Computed values

compound & symmetry & case & theory & remark & result \\
\hline
tetragonal Ni$_{2}$AuAg$_{3}$ & P4/mmm & - & r²SCAN & - & lowest zone-centre optic mode frequency (negative when imaginary) 53.29 1/cm \\
SrRu2S4O2 & C2 & - & MACE-MPA-0 (machine-learned potential) & doubtful: it relaxed to a cell whose proportions differ from the given one's by over 8% & lowest zone-centre optic mode frequency (negative when imaginary) -32.06 1/cm \\
monoclinic Sn$_{2}$Sb$_{2}$Te$_{5}$ & Cm & - & r²SCAN & - & lowest zone-centre optic mode frequency (negative when imaginary) 18.05 1/cm \\
monoclinic ZnSeF & C2 & +2.4% biaxial strain parallel to (001) & GGA-PBEsol & - & lowest zone-centre optic mode frequency (negative when imaginary) 43.89 1/cm \\
Sc2S2Te & Immm & +4.5% biaxial strain in the (100) plane & GGA-PBEsol & - & lowest zone-centre optic mode frequency (negative when imaginary) 49.49 1/cm \\
ScSbFe2O6 & R3 & on the lattice of ScSbNi2O6 & GGA-PBEsol & - & lowest zone-centre optic mode frequency (negative when imaginary) 131.3 1/cm \\
cubic Ru$_{2}$Si & Fm-3m & - & GGA-PBEsol & - & lowest zone-centre optic mode frequency (negative when imaginary) 190.4 1/cm \\
KRb2InCl6 & R-3 & on the lattice of Cs2KInCl6 & r²SCAN & - & lowest zone-centre optic mode frequency (negative when imaginary) 30.88 1/cm; direction-averaged optical dielectric constant 2.449; mean long-wavelength refractive index 1.565; optical anisotropy Δn (n$_{e}$ − n$_{o}$) 0.011 \\